{"formula": "V_O defect in the interface region of a-HfO₂ on a-InGaZn₄O₇", "case": "0.2 Å into the amorphous HfO2 from interface 1, total charge 0, reaction: the O vacancy + H2 → 2 H on its cations", "xc": "r²SCAN", "remark": "one path at one site in one model; more than one step, with one saddle converged; not checked against measurements", "activation barrier in the forward direction [eV]": 0.39, "reverse reaction barrier [eV]": 1.93}
{"formula": "near-interface Si dangling bond with three N back-bonds at Si₃N₄ on both polar faces of GaN", "case": "5.1 Å into the amorphous Si3N4 from interface 2, the N face, (000-1), of GaN against Si3N4, total charge 0, reaction: among the atoms of Si-H + NH3, a step that breaks Si-H, Si-H and N-H and forms Si-H, Si-H and H-N", "xc": "r²SCAN+rVV10", "remark": "one path at one site in one model; a more direct path may be much lower; not checked against measurements", "activation barrier in the forward direction [eV]": 1.87, "reverse reaction barrier [eV]": 1.87}
{"formula": "ordinary oxygen site in the vicinity of the interface of amorphous Al₂O₃ on amorphous In₃GaZn₂O₈", "case": "2.3 Å into the amorphous In3GaZn2O8 from interface 1, total charge +1, reaction: O-H → H on another O, sought towards the channel's middle", "xc": "r²SCAN", "remark": "one path at one site in one model; the reactants have a lower arrangement; not checked against measurements", "activation barrier in the forward direction [eV]": 0.09, "reaction energy, ΔE [eV]": -0.90}
{"formula": "an O vacancy near the interface of nitrided SiO2 on Si(001)", "case": "1.2 Å into the amorphous SiO2 from interface 1, total charge 0, reaction: Si-Si + H2 → Si-H + H-Si", "xc": "r²SCAN+rVV10", "remark": "one path at one site in one model; not checked against measurements", "activation barrier in the forward direction [eV]": 2.34, "reverse reaction barrier [eV]": 2.14, "reaction energy, ΔE [eV]": 0.20}
{"formula": "missing O atom near the interface of an Al₂O₃ film on Ge(001)", "case": "0.4 Å into the amorphous Al2O3 from interface 1, the upper (001) face of Ge against Al2O3, total charge +1, reaction: H in the O vacancy → the vacancy + H on a nearby anion", "xc": "HISS", "remark": "one path at one site in one model; an end point may not be fully relaxed; may include a change elsewhere in the stack; more than one step, with one saddle converged; not checked against measurements", "activation barrier in the forward direction [eV]": 1.69}
{"formula": "threefold-coordinated N with a dangling bond (bonded to three Ga) near Si₃N₄/Al₀.₂₅Ga₀.₇₅N interfaces on polar Al₀.₂₅Ga₀.₇₅N faces", "case": "0.9 Å into the Al0.25Ga0.75N from interface 2, the N face, (000-1), of Al0.25Ga0.75N against Si3N4, total charge 0, reaction: N-H + H′2 → N-H′ + HH′", "xc": "HISS", "remark": "one path at one site in one model; an end point may not be fully relaxed; more than one step, with one saddle converged; not checked against measurements", "activation barrier in the forward direction [eV]": 0.95}
{"formula": "interfacial Ge dangling bond (Si₂Ge back-bonds) at SiO₂ on unstrained Si₀.₇₅Ge₀.₂₅(001)", "case": "0.9 Å into the Si0.75Ge0.25 from interface 1, total charge +1, reaction: Ge-H + H on an anion → bare Ge + H2", "xc": "HSE", "remark": "one path at one site in one model; the reactants have a lower arrangement; this method missed its lab check", "activation barrier in the forward direction [eV]": 0.32, "reaction energy, ΔE [eV]": -0.12}
{"formula": "a Si dangling bond (backed by three C) near the interface of SiO2 on the polar faces of 4H-SiC", "case": "0.8 Å into the 4H-SiC from interface 1, the Si face, (0001), of 4H-SiC against SiO2, total charge +1, reaction: Si-H + H on an anion → bare Si + H2", "xc": "r²SCAN", "remark": "one path at one site in one model; the H2 is bound to the site; the same calculation in HSE06 missed its lab check", "activation barrier in the forward direction [eV]": 0.80, "reverse reaction barrier [eV]": 0.30, "reaction energy, ΔE [eV]": 0.50}
{"formula": "an As dangling bond (backed by one Al, one Ga and one In) near the interface of Al2O3 on As-terminated In0.5Ga0.5As(001)", "case": "1.0 Å into the In0.5Ga0.5As from interface 2, the lower As-terminated (001) face of In0.5Ga0.5As against Al2O3, total charge 0, reaction: As-H + H2O → As-OH + H2", "xc": "r²SCAN", "remark": "one path at one site in one model; an end point may not be fully relaxed; more than one step, with one saddle converged; the path dips below its start; not checked against measurements", "activation barrier in the forward direction [eV]": 1.12}
{"formula": "a regular O atom near the interface of amorphous Al2O3 on amorphous InGaZn4O7", "case": "0.2 Å into the amorphous InGaZn4O7 from interface 2, total charge +1, reaction: O-H → H on another O, sought towards the channel's middle", "xc": "HSE", "remark": "one path at one site in one model; may include a change elsewhere in the stack; not checked against measurements", "activation barrier in the forward direction [eV]": 0.67, "reverse reaction barrier [eV]": 0.28, "reaction energy, ΔE [eV]": 0.40}
{"formula": "V_O defect in the interface region of a-HfO₂ on a-In₂O₃", "case": "2.0 Å into the amorphous HfO2 from interface 1, total charge +1, reaction: H in the O vacancy → the vacancy + H on a nearby anion", "xc": "HISS", "remark": "one path at one site in one model; not checked against measurements", "activation barrier in the forward direction [eV]": 1.74}
{"formula": "O vacancy near the interface of HfO₂/SiO₂ on Si(001)", "case": "1.1 Å into the amorphous HfO2 from interface 2, the first interface of SiO2 with HfO2, total charge +1, reaction: H in the O vacancy → the vacancy + H on a nearby anion", "xc": "r²SCAN", "remark": "one path at one site in one model; not checked against measurements", "activation barrier in the forward direction [eV]": 3.13}